First-principles data

At the LAK on r2SCAN geometries level, a Zn atom (neighbours O at 1.87, 1.87 and 2.08 Å; nearest metal Zn at 2.92 Å; 2.12 Å from the defect) at an O vacancy (charge +1; the missing O was bonded to 1 Ga and 2 Zn; nearest metals Ga at 1.8 Å, Zn at 2.1 Å, Zn at 2.1 Å, Zn at 3.2 Å and Zn at 3.5 Å) in amorphous InGaZnO4 (cooled at 3 K/ps) (remark: a learned potential made the glass; this form is never the stable one in HSE06) shows a net s spin on the atom (in its PAW sphere) of -0.003 electrons, a net p spin on the atom (in its PAW sphere) of 0.007 electrons and a net d spin on the atom (in its PAW sphere) of 0.021 electrons.